Cs2Na3LiAsP [Pm] | HSE06 hybrid DFT | lowest zone-center optical phonon frequency (negative if imaginary): 37.04 cm-1
chalcopyrite silver aluminum selenide [No. 122] | r2SCAN meta-GGA | E_f: -0.74 eV atom⁻¹
Ba3MgO4 [P63/mmc] | AM05 | E_f: -2.40 eV atom⁻¹
2H-zinc sulfide, strained +1.5% in shear between [0001] and [11-20] | WC | E_strain: 0.335 meV/atom | tangential stress: 0.371 GPa
Zr2Cu4ZnAl [P-3m1] | BEEF-vdW | volume per atom: 15.8 Å3/atom
rhombohedral LiAl2BiO6 [No. 146] | DFT (PBEsol) | bulk modulus: 152 GPa
rhombohedral Zr2Cu3Si [No. 166] | N12 (remark: doubtful) | volume per atom: 14.9 Å3/atom
monoclinic InAl4As2Sb3 [No. 8], uniaxial strain ∥ [010]: -2% | DFT (PBEsol) | E_strain: 2.828 meV/atom | uniaxial stress (tension positive): -1.672 GPa
monoclinic Li2ZnSiS2Se2 [No. 5] | r2SCAN meta-GGA | conduction-band effective mass: 0.25 m₀
ZrS2 [P21/m] | r2SCAN meta-GGA | Hill shear modulus: 40.24 GPa | Hill-averaged Young's modulus: 103.6 GPa | isotropic Poisson ratio (VRH): 0.287 | isotropic aggregate V_P: 5.674 km s⁻¹ | polycrystalline transverse sound velocity: 3.099 km s⁻¹
tetragonal Mg2SeTe [No. 122] | DFT (PBEsol) | lowest zone-center optical phonon frequency (negative if imaginary): 58.54 cm-1 | lattice thermal conductivity (κ_xx + κ_yy + κ_zz)/3 at 300 K: 7.188 W/mK | κ_lat ⊥ c at 300 K: 7.218 W/mK | c-axis κ_lat at 300 K: 7.129 W/mK | directionally averaged lattice thermal conductivity at 300 K without isotope scattering: 7.421 W/mK
cubic Cs2PoBr6 [No. 225] | rMS-RPBEl | E_f: -1.18 eV atom⁻¹